Simulation summary

Na2CoTe2 in Ibam
functional: r2SCAN+rVV10
mean atomic volume: 27.3 A^3/atom

ScPt2Al4 in P4/mmm
functional: PBE
energy above the convex hull of competing phases: 14 meV per atom

Na2MnH2O in P21/c
functional: r2SCAN
largest site-resolved magnetic moment: 3.58 μB
spontaneous magnetization: 0.00 T
energy by which FM order is favored over the best competing order: -208 meV per magnetic atom

TiCo in Pm-3m
functional: PBEsol
ρ: 6.98 g/cc
N(EF): 1.06 per eV per atom

CaNiRh in Imma
functional: r2SCAN
ρ: 6.87 g/cc
energy above the convex hull of competing phases: -47 meV per atom
atomisation energy per atom: 4.39 eV per atom
N(EF): 0.69 per eV per atom

NiTi3Te6 in P-31c
functional: r2SCAN
ρ: 6.53 g/cc
energy above the convex hull of competing phases: 63 meV per atom
atomisation energy per atom: 3.93 eV per atom
N(EF): 0.46 per eV per atom

FeTiRuO6 in P21
functional: r2SCAN+U
mean atomic volume: 10.6 A^3/atom

CsCr2Cl4F3 in I41/amd
functional: r2SCAN+U+rVV10
max. AM spin splitting: 0.21 eV
average AM spin splitting: 0.043 eV
energy of the lowest non-altermagnetic order relative to the lowest altermagnetic order: 6.4 meV per magnetic atom